DFT (r2SCAN) run on HgSbO₃ [P-31m] finished: formation energy = -1.2 eV/atom